Simulation summary

ωB97X-D3(BJ) run on gaseous CuOCl finished: molecular dipole moment = 2.12 D
r2SCAN+rVV10 run on W_Pt in free-standing monolayer 1T-PtSe2 finished: stable defect charge q (EF = midgap) = 0.00 e
PBE0-D3(BJ)//ωB97X-D3(BJ) run on reaction CoI(CO)3(g) → Co(CO)3(g) + I(g) (remark: not checked against measurements; a ground state's spin is unsure) finished: bond dissociation energy D_0 = 2.42 eV
HISS run on β-silicon nitride, N-on-Si antisite defect (N_Si), net spin 0 μB at charge -1 and 1 μB at charge -2 finished: offset ΔQ of the potential energy curve minima for charge states -1 and -2 = 1.26 amu^½ Å, largest atomic displacement between the -1 and -2 charge states = 0.24 angstrom
r2SCAN+rVV10//rev-vdW-DF2 run on bond scission of adsorbed CHCHC that gives CCHC* and H* on rhodium (211) (remark: the same calculation in rev-vdW-DF2 missed its lab check; the slab's lower magnetic state isn't used) finished: intrinsic activation energy of the surface step, from the adsorbed reactant = 0.97 eV
a mean-field microkinetic model on rev-vdW-DF2 (worse than guessing on published processes) run on thermal ALD of RhSi on Si-terminated MnP-type RhSi(011) (b < a < c) using [RhCl(PF3)2]2 followed by SiH4, doses: 10 Pa for 2 s then 100 Pa for 10 s, with 5 s purges (remark: this model missed its lab check; growth from the precursor alone may be false; some by-products' volatility is assumed; saturation is unsure, as dense layers rebuild the surface; self-limited growth, with solid SiP favoured) finished: net per-cycle Rh growth at 300 °C = 3.2 atoms/nm², net per-cycle Si growth at 300 °C = 4.3 atoms/nm²
optB88-vdW//rev-vdW-DF2 run on layer of adsorbed CN on the Si-terminated PtSi(011) slab (axes labelled so that b < a < c), 1.58 nm² cell (remark: not checked against measurements) finished: average formation energy per adsorbate at a coverage of 0.6 nm⁻², relative to gas-phase CH4, NH3 and H2 = 2.14 eV, average formation energy per adsorbate at a coverage of 2.5 nm⁻², relative to gas-phase CH4, NH3 and H2 = 2.20 eV, average formation energy per adsorbate at a coverage of 5.1 nm⁻², relative to gas-phase CH4, NH3 and H2 = 2.27 eV, average formation energy per adsorbate at a coverage of 10.1 nm⁻², relative to gas-phase CH4, NH3 and H2 = 2.72 eV
r2SCAN on HSE06 geometries run on 4H-silicon carbide, Cl–vacancy defect pair (Cl_C–V_Si), 4H polytype, charge +1, spin 1, on the hexagonal site of Si and the quasi-cubic site of C, about Cs symmetry, nucleus: C with 3 Si at 1.83 to 1.84 Å, with the most spin, mean of 2 alike finished: spin-up minus spin-down electron count in the atom's Voronoi cell = 0.564 electrons
r2SCAN on HSE06 geometries run on silicon, Sn-vacancy complex (Sn_Si–V_Si), charge -1, spin 1/2, about C2h symmetry, nucleus: Si with 3 Si at 2.34 to 2.40 Å and 1 Sn at 2.84 Å, with the most spin, mean of 4 alike (remark: sensitive to the k-mesh) finished: spin-up minus spin-down electron count in the atom's Voronoi cell = 0.163 electrons
r²SCAN run on the hcp Ru(0001) / fcc Ir(111) junction, the lowest in energy of 3 small samples, listed from the bottom up, strained by up to 0.3%, close-packed rows parallel, with about 25% of the atoms exchanged at random between the two interfacial planes (remark: the mixing is imposed, and needn't be stable) finished: Bader charge transfer per unit area, bottom Ru (positive when this Ru donates electrons) = 3.4 e/nm², net charge per unit area of the top Ir from Bader analysis = -3.4 e/nm²
r2SCAN+rVV10 run on diffusion of the Al vacancy along the coincidence interface of Al3Sc(111) with two sheets of graphene, matched at 3:16 surface cells, rotated by 30°, graphene strained by 1.8% and 1.8% (remark: the same calculation in r2SCAN missed its lab check; an idealized interface) finished: Em along [10-1] = 1.36 eV, Em along [-12-1] = 1.36 eV, lowest-direction migration energy relative to bulk = 0.31 eV, migration barrier in the easiest direction minus the bulk's, plus the segregation energy = -0.01 eV
detailed balance with unit sticking on optB88-vdW//rev-vdW-DF2 run on adsorbed CH3C(CH2)OH on Al/Co-terminated CoAl(110) (remark: the same calculation in rev-vdW-DF2 missed its lab check on binding energies) finished: desorption rate constant at 200 °C, log10(k/s⁻¹) = 3.2, desorption rate constant at 300 °C, log10(k/s⁻¹) = 5.9, desorption rate constant at 400 °C, log10(k/s⁻¹) = 7.7
rev-vdW-DF2 run on conversion of RuO(Me-amd) adsorbed on Ru(10-11) into surface-bound Ru(Me-amd) and one oxygen adatom, Me-amd: N,N'-dimethylacetamidinate finished: dTS(Ru-O), breaking bond = 2.62 angstrom, imaginary frequency of the transition state (magnitude, rigid slab) = 132 1/cm, q_ads(TS), net Bader charge = -1.34 e, zero-point energy contribution to the forward activation barrier = -0.02 eV
r2SCAN+rVV10 + transition-state theory with a kT/h prefactor run on O vacancy near an interface of the HfO2/SiO2/Si(001) stack, 2.6 Å into the amorphous SiO2 from interface 1, the upper (001) face of Si against SiO2, total charge 0, reaction: among the atoms of Si-Si + HF, a step that breaks F-H and forms Hf-O, O-Hf, Si-H and Si-F (remark: one path at one site in one model; a more direct path may be much lower; the reactants have a lower arrangement; not checked against measurements) finished: log10 of the zero-point-energy-corrected forward reaction frequency in Hz (s⁻¹) at 125 °C = 5.7, log10 of the zero-point-energy-corrected forward reaction frequency in Hz (s⁻¹) at 400 °C = 8.9
optB88-vdW//rev-vdW-DF2 run on the reaction SiO* → O* + Si* on Si-terminated TaSi2(10-12) (remark: not checked against measurements; the surface itself rearranges) finished: reaction energy with each species adsorbed separately = -0.56 eV
HSE06 run on H_i near the HfO2/SiO2/Si0.75Ge0.25(001) interface (Si0.75Ge0.25 strained to Si), 0.7 Å into the amorphous SiO2 from interface 4, the lower (001) face of Si0.75Ge0.25 against SiO2, bonded to 1 O at charge +1, bonded to 1 Si at charge -1 (remark: one site in one model; one charge is only metastable; the defect moves or rebonds away from this site; its depth differs with its charge; this method missed its lab check; includes rebonding) finished: total mass-weighted displacement, +1/0 = 4.5 amu^½ Å
HSE06 on r2SCAN geometries run on amorphous In-Ga-Zn oxide (In:Ga:Zn = 1:2:1), Zn atom (bonded to 4 O; 3.62 Å from the defect) at an O vacancy (charge +2; the missing O was bonded to 3 Ga; nearest metals Ga at 2.5 Å, Ga at 2.6 Å, Ga at 2.8 Å, Zn at 3.5 Å and Ga at 3.6 Å) (remark: such values missed their lab check; a learned potential made the glass; includes a lasting rearrangement of the glass) finished: zinc-67 quadrupolar coupling C_Q = 11.2 MHz
PBEsol ΔSCF on r2SCAN geometries run on amorphous Al2O3 sandwiched between TiN(001) electrodes with 5.2 additional O atoms/nm², O atom (bonded to 1 H at 1.00 Å and 3 Al at 1.91 to 2.09 Å; bonded to the added H; 3.5 Å into the amorphous Al2O3 from the electrode's outer plane) at interstitial H (2.5 Å into the amorphous Al2O3 from the electrode's outer plane) in a stack (remark: atoms' shifts narrowly missed their lab check; one small model of the interface; the stack has a lower, rebuilt form; the oxide's binding energies are probably too high) finished: binding energy of the oxygen 1s core level from the Fermi energy, calibrated using one experimental line = 531.88 eV
rev-vdW-DF2 run on TiF2 adsorbed on Si/Ti-terminated C54-TiSi2(131) (axes a < b < c) finished: shortest Ti–Si bond length between adsorbate and surface = 2.50 angstrom, shortest Ti(adsorbate)–Ti(surface) bond length = 2.85 angstrom, shortest F–Ti bond length between adsorbate and surface = 2.03 angstrom, longest Ti–F bond in the adsorbed species = 1.96 angstrom
r2SCAN-D4/SMD//B3LYP-D4 run on HF-assisted hydrolysis of the Si-Cl bond of SiH2(SiH3)-Cl (cluster model of halogen-etched Si) in water, 3 further explicit waters, etchant at 1 mol/L, associative path (remark: this method missed its lab check; no saddle was found, so a constrained structure stands in for it) finished: ΔG of TS1 for Si-O bond formation at 25 °C with respect to the separate reactants = 35.5 kJ mol⁻¹
r2SCAN + one-dimensional multiphonon theory with HSE06 coupling run on gallium nitride, Ir interstitial (Ir_i), net spin 1 μB at charge +2 and 0 μB at charge +1 (remark: one charge is never the lowest (negative U); other routes probably dominate; such values missed their lab check badly, and real capture can be far faster) finished: direct nonradiative multiphonon electron capture cross section at T = 300 K, initial charge state +2 = 4.2e-21 cm²
r²SCAN run on a-Ga-Zn-O (cation ratio Ga:Zn = 2:1), Zn atom (bonded to 4 O; 3.62 Å from the defect) at an O vacancy holding one H (charge +1; as H on metal; the missing O was bonded to 2 Ga and 1 Zn; nearest metals Ga at 1.8 Å, Zn at 2.0 Å, Ga at 2.5 Å, Zn at 3.1 Å and Ga at 3.3 Å) (remark: such values missed their lab check; a learned potential made the glass) finished: zinc-67 quadrupolar coupling C_Q = 26.3 MHz, η (EFG) = 0.89
LDA run on perovskite SrTiO3 with 1 La for Sr and 1 Al for Ti in 4 formula units, lowest arrangement found, (110) film at 0% biaxial strain, space group P1, pseudocubic axes a ≤ b, single domain at 0 K and fixed strain (remark: the same calculation in r2SCAN+rVV10 missed its lab check; for one orientation of the dopants; the cell is polar, so this may be a frozen ferroelectric's response; omits the quantum motion that keeps real SrTiO3 non-polar) finished: lowest principal static dielectric constant = 48.2, intermediate principal value of the static permittivity tensor = 79.0, maximum static dielectric eigenvalue ε_max = 131
RPBE run on MnP-type nickel monosilicide, Mo substituting for Ni (Mo_Ni) (remark: not checked against measurements) finished: relaxation volume ΔV_rel = 8.6 Å^3, dE_f/dε for biaxial strain in the (001) plane, tension positive = -30 meV/%, formation energy change per unit tensile strain under [100] uniaxial stress = -68 meV/%
LDA run on Pca2₁ ZrO2 with 6.25% Ge on the cation sites, (111) film at +2% biaxial strain, one quasi-random Zr30Ge2O64 cell (remark: not checked against measurements; the polar phase is strongly distorted) finished: lattice parameter a = 5.277 angstrom, cell length b = 5.029 angstrom, lattice parameter c = 5.038 angstrom
rev-vdW-DF2 run on the reaction TaCp(CO)4(g) + 3/2 [Al(N(CH3)2)3]2(g) → Al3Ta(s) + CpH(g) + 9 CH3NCH2(g) + 4 CO(g) + 4 H2(g) (remark: this method missed its lab check, putting depositions too far uphill) finished: ΔEel for the reaction = 18.65 eV, Gibbs free energy of reaction at 200 °C and 1 bar partial pressure of each gas = 5.38 eV, Gibbs free energy of reaction at 300 °C and 1 bar partial pressure of each gas = 3.00 eV, Gibbs free energy of reaction at 400 °C and 1 bar partial pressure of each gas = 0.63 eV
ωB97M-V/C-PCM//B3LYP-D4 run on aqueous-phase scission of the silicon–oxygen bond in Si(OH)F2-OSi(OH)3 (a molecular model for SiO2) by the HF2⁻ ion, 3 further explicit waters, etchant at 1 mol/L, an alternative to the lowest path found, associative path (remark: this method missed its lab check) finished: free energy of activation ΔG_act (25 °C, max. rise from reactants or any prior minimum) = 54.2 kJ mol⁻¹
r2SCAN-D4/SMD//B3LYP-D4 with 12 explicit outer waters run on complexation equilibrium [Pb(H2O)6]²⁺(aq) + C6H5O7³⁻(aq) ⇌ [Pb(C6H5O7)(H2O)2]⁻(aq) + 4 H2O, ligand, in any protonation state: citrate (remark: the same calculation in ωB97M-V/SMD missed its lab check; the method's mean absolute error on like measurements is 1.9 log units) finished: log stability constant (log₁₀ K) at 25 °C = 11.8
RPBE run on V3B2 [P4/mbm] finished: lattice parameter a = 5.7586 angstrom, c = 3.0363 angstrom [measured: a = 5.745, c = 3.032 Å (D5a, tetragonal)]
optB88-vdW on rev-vdW-DF2 geometries run on clean copper (100) surface, ordered monolayer of the thiol C12H26S (R-SH → RS* + ½ H2, R = dodecyl), 5.26 molecules per nm², 2 per cell (remark: not checked against measurements; noisy by about 0.05 eV) finished: work function of the surface without the monolayer = 4.85 eV
scalar-relativistic r2SCAN run on S–Rb pair (neutral atoms, isolated), lowest electronic state found finished: energy spacing of the two most stable electronic configurations identified at an interatomic distance of 1 Å = 0.76 eV, energy spacing of the two most stable electronic configurations identified at an interatomic distance of 1.1 Å = 0.22 eV, energy spacing of the two most stable electronic configurations identified at an interatomic distance of 1.2 Å = 0.84 eV, energy spacing of the two most stable electronic configurations identified at an interatomic distance of 2.4 Å = 0.47 eV
ωB97M-V//ωB97X-D3(BJ) run on gas-phase dissociative electron attachment e⁻ + Zn(SiMe3)2 → Zn(SiMe3) + SiMe3⁻ (remark: not checked against measurements) finished: 0 K thermochemical threshold energy = 1.85 eV